Calculated properties

## Al_Zn with added H near the a-Al₂O₃/a-InGaZn₄O₇ interface, in the amorphous InGaZn₄O₇, 0.1 Å away from interface 1
HISS results
remark: one site in one model; a metastable level in HSE06; the passivant doesn't stay bonded at the defect; the same calculation in HSE06 missed its lab check
thermodynamic transition level ε(+1/0) relative to the valence band maximum of amorphous InGaZn₄O₇: 1.75 eV

## N_O near the a-HfO₂/a-InGaZn₄O₇ interface, in the amorphous InGaZn₄O₇, 0.5 Å away from interface 1
HISS results
remark: one site in one model; a metastable level in HSE06; the same calculation in HSE06 missed its lab check
thermodynamic transition level ε(+1/0) relative to the valence band maximum of amorphous InGaZn₄O₇: 2.15 eV
thermodynamic transition level ε(0/-1) relative to the valence band maximum of amorphous InGaZn₄O₇: 2.26 eV